Task: estimate the DFT (LDA) result for a neutral scandium monovacancy (VSc) (4-fold site) in Sc5Si2Sb (Fmmm) (32-atom cell).
Answer: density of states within about 0.4 eV of the Fermi level 1.128 states/eV per atom

Task: estimate the DFT-PBEsol result for gold replacing platinum (Au_{Pt}) (site 1 of 4) in V2Pt9Ag (P4/mmm) (1 in 18).
Answer: density of states within about 0.4 eV of the Fermi level 0.916 states/eV per atom, spin polarisation near the Fermi level 26.38 % and largest spin moment on one atom 0.543 μB